Computed values

Cs₂SnPbBr₃Cl₃ (Pmmm); PW91; calculated E_gap 0.9 eV